Computed values

single Ga impurity in phosphosilicate glass at 1 P : 8 Si, charge +1, mean over cells; r²SCAN (remark: the glass is a bond-switching model); Bader charge of Ga in the initial-state minimum before the hop 0.87 e; initial-state total magnetic moment for migration 0 μB; nearest-neighbour distance of Ga in the initial state of migration 2.08 angstrom; initial-state strain energy of the glass matrix for migration 0.43 eV
GaN, (F_N + F_N) complex, charge +2; r²SCAN; Bader charge of one Ga atom 1.7 Å from the defect center 1.16 e; average net Bader charge of 2 gallium atoms at a distance of 2.5 Å from the defect centre 1.63 e; average net Bader charge of 2 gallium atoms at a distance of 2.7 Å from the defect centre 1.65 e; average net Bader charge of 2 nitrogen atoms at a distance of 2.7 Å from the defect centre -1.58 e; Bader charge of one Ga atom 3.2 Å from the defect center 1.64 e; Bader charge of one N atom 3.3 Å from the defect center -1.60 e
InGaZnO4 [P2/m, #10], (Mg_Zn + Ga_Zn) complex, Ga and Zn ordered in rows, charge +1, atom: Ga with 5 O at 1.86 to 2.25 Å, part of the defect; r²SCAN; net Bader charge on Ga in the ground state 1.93 e; shift in the QTAIM atomic charge of Ga from its value in the defect-free crystal 0.00 e
CuAu-I ordered In0.5Ga0.5As [P-4m2, #115], C_As defect, In and Ga in alternate (001) planes (the real alloy is mostly random), charge -1, atom: Ga with 1 C at 2.03 Å and 3 As at 2.54 to 2.57 Å, 2.0 Å from the defect; r²SCAN; net Bader charge on Ga in the ground state 0.83 e; shift in the QTAIM atomic charge of Ga from its value in the defect-free crystal 0.15 e
one Ga interstitial in carbon-doped oxide (SiCOH) with one in four bridges being CH2, charge 0, mean over cells' lowest sites; r²SCAN (remark: the glass is a bond-switching model); atoms-in-molecules (AIM) charge on Ga 0.11 e; N↑ − N↓ 1 μB
single Ga impurity atom in amorphous BN with sp² bonding, charge +3, mean over cells' lowest sites; r²SCAN (remark: the glass is a bond-switching model; charge or spin leaves the guest in some cells; an electronic state is unsure); atoms-in-molecules (AIM) charge on Ga 1.40 e; N↑ − N↓ 0 μB
one Ga adatom on free-standing monolayer 1H-MoS2 with a 21.8° pentagon-heptagon tilt boundary containing Mo-Mo bonds, where it lands; r2SCAN+rVV10; atoms-in-molecules (AIM) charge on Ga 0.55 e; nearest-neighbor Ga–S distance 2.81 angstrom; nearest-neighbor Ga–Mo distance 3.12 angstrom
Ru [Fm-3m, #225], Ru-site Ga at the (111) ISF; r2SCAN (VASP); QTAIM charge of Ga in the site adjacent to the fault plane 0.4 e; closest gallium–ruthenium contact at the position nearest the plane of the fault 2.681 angstrom; off-center displacement of Ga at the site closest to the fault plane 0.07 angstrom; Q_Bader(Ga), far from the fault 0.4 e; shortest Ga–Ru bond length far from the fault 2.719 angstrom; off-center displacement of Ga far from the fault 0.00 angstrom
pristine NiSi(010) in the Pnma setting with b as the smallest lattice parameter, Ga atom (bonded to 3 C, and to 2 Ni of the surface) of intact adsorbed GaEt3, coverage 0.89 per nm²; r2SCAN on r2SCAN+rVV10 geometries (remark: the thin slab distorts; the surface is metastable, as it has a lower form; partly dissociated, with a bond stretched by over 18%; at best metastable, as a reacted form is lower); net Bader charge of the gallium atom in the ground state 1.01 e; Bader charge of Ga with the core hole (hole charge included) 1.07 e; extra electrons in the adsorbate's Bader volumes with the core hole relative to the ground state (overestimate of charge transfer) 0.79
pristine GaAs(110), surface Ga atom (bonded to 3 As, and to Cl of the adsorbate; 0.3 Å below the adsorbate-free surface's top heavy atom) beside the adsorbed product of the step HfCl4 → HfCl3* + Cl*, coverage 0.74 per nm²; r2SCAN on r2SCAN+rVV10 geometries (remark: the product may have lower forms); net Bader charge of the gallium atom in the ground state 0.94 e; Bader charge of Ga with the core hole (hole charge included) 0.93 e
ZnO [P6_3mc, #186], Ga_Zn at the (0001) I1 stacking fault, charge +1; r²SCAN; QTAIM charge of Ga in the site adjacent to the fault plane 1.90 e; nearest-neighbor distance of Ga on the site nearest the fault plane 1.867 angstrom; Q_Bader(Ga), far from the fault 1.91 e; distance between Ga and its closest neighboring atom, far from the fault 1.868 angstrom
TiN [Fm-3m, #225], Ga replacing Ti at the peak of the γ-surface path for a 1/2[1-10] displacement on (110); r²SCAN; QTAIM charge of Ga in the site adjacent to the fault plane 1.66 e; nearest-neighbor distance of Ga on the site nearest the fault plane 1.926 angstrom; Q_Bader(Ga), far from the fault 1.76 e; distance between Ga and its closest neighboring atom, far from the fault 2.086 angstrom; relaxation volume far from the fault 0.5 Å³
AlN, (O_N + Ga_Al) complex, charge -1, atom: Ga with 3 N at 2.04 to 2.06 Å, part of the defect; r²SCAN; net Bader charge on Ga in the ground state 0.57 e
one Ga atom on free-standing pristine monolayer 1T-SnS2, where it lands; r2SCAN+rVV10; atoms-in-molecules (AIM) charge on Ga 0.64 e; nearest-neighbor Ga–S distance 2.70 angstrom
β-Ga2O3 [C2/m, #12], (Va_O + C_O) complex, charge 0, on the Ga site with 4 O at 1.84 to 1.87 Å, the O site with 3 Ga at 1.84 to 1.94 Å and the O site with 4 Ga at 1.87 to 2.07 Å; r²SCAN; Bader charge of one Ga atom 2.3 Å from the defect center 1.91 e; average net Bader charge of 2 oxygen atoms at a distance of 2.3 Å from the defect centre -1.29 e; average net Bader charge of 2 gallium atoms at a distance of 2.5 Å from the defect centre 1.71 e; Bader charge of one O atom 2.8 Å from the defect center -1.30 e; Bader charge of one O atom 2.9 Å from the defect center -1.31 e; average net Bader charge of 2 oxygen atoms at a distance of 3.6 Å from the defect centre -1.32 e
gaseous isopropoxodimethylgallium (GaMe2(OiPr)), Ga atom (bonded to O and 2 C), isolated molecule; r2SCAN on r2SCAN+rVV10 geometries; net Bader charge of the gallium atom in the ground state 1.39 e; Bader charge of Ga with the core hole (hole charge included) 1.67 e
Si3N4(0001) (β phase, NH2: 6.0 nm⁻², NH: 6.0 nm⁻²), Ga atom (bonded to 3 Cl, and to N of the surface) of intact adsorbed GaCl3, coverage 0.67 per nm²; r2SCAN on r2SCAN+rVV10 geometries; net Bader charge of the gallium atom in the ground state 1.64 e; Bader charge of Ga with the core hole (hole charge included) 1.94 e; extra electrons in the adsorbate's Bader volumes with the core hole relative to the ground state (overestimate of charge transfer) 0.20
Si [Fd-3m], Ga on Si's site at the coherent twin boundary on (111), charge -1; r2SCAN (VASP); QTAIM charge of Ga in the site adjacent to the fault plane 0.1 e; closest gallium–silicon contact at the position nearest the plane of the fault 2.378 angstrom; off-center displacement of Ga at the site closest to the fault plane 0.00 angstrom; Q_Bader(Ga), far from the fault 0.1 e; shortest Ga–Si bond length far from the fault 2.376 angstrom; off-center displacement of Ga far from the fault 0.00 angstrom
one Ga atom on free-standing pristine monolayer 1H-MoTe2, where it lands; r2SCAN+rVV10; atoms-in-molecules (AIM) charge on Ga 0.45 e; Hirshfeld magnetic moment of Ga 0.00 μB; N↑ − N↓ 1 μB; nearest-neighbor Ga–Te distance 2.87 angstrom
Cu [Fm-3m], cleavage through a sheet of Ga on Cu sites in the (111) plane, 4.52 Ga per nm² or 1 per 4 primitive cells of the plane, neutral cell, cut between atomic planes 2.06 Å apart, with Ga on the relaxed surface after cleaving; r²SCAN; partial charge on gallium from Bader analysis 0.20 e; shortest Ga-Cu interatomic distance 2.532 angstrom; Ga height above the topmost host atom 0.16 angstrom
bixbyite In2O3 [Ia-3], Ga on In's site next to interstitial H, charge +1, on the In site with 6 O at 2.13 to 2.23 Å, atom: Ga with 5 O at 1.89 to 2.09 Å, part of the defect; r²SCAN; net Bader charge on Ga in the ground state 1.92 e
an extra Ga atom in amorphous Al2O3, charge +2, mean over cells' lowest sites; r²SCAN (remark: a learned potential made the glass); atoms-in-molecules (AIM) charge on Ga 1.37 e; N↑ − N↓ 1 μB
interstitial Ga impurity in hydrogenated silicon nitride dielectric (amorphous SiN:H, [H] = 20 at.%), charge +2, mean over cells' lowest sites; r²SCAN (remark: the glass is a bond-switching model; charge or spin leaves the guest in some cells; the guest binds to a flaw of the glass in some cells); atoms-in-molecules (AIM) charge on Ga 1.12 e; N↑ − N↓ 1 μB
hydroxylated alpha-phase Al2O3 (0001) with 15.3 × 10¹⁴ bridging OH groups per cm², Ga atom (bonded to 3 C, and to O of the surface) of intact adsorbed GaEt3, coverage 0.73 per nm²; r2SCAN on r2SCAN+rVV10 geometries; net Bader charge of the gallium atom in the ground state 1.30 e; Bader charge of Ga with the core hole (hole charge included) 1.55 e; extra electrons in the adsorbate's Bader volumes with the core hole relative to the ground state (overestimate of charge transfer) 0.14
α-cristobalite SiO2(101) surface with 4.9 single silanol groups per nm², Ga atom (bonded to 3 C, and to O of the surface) of intact adsorbed GaEt3, coverage 0.61 per nm²; r2SCAN on r2SCAN+rVV10 geometries; net Bader charge of the gallium atom in the ground state 1.29 e; Bader charge of Ga with the core hole (hole charge included) 1.54 e; extra electrons in the adsorbate's Bader volumes with the core hole relative to the ground state (overestimate of charge transfer) 0.10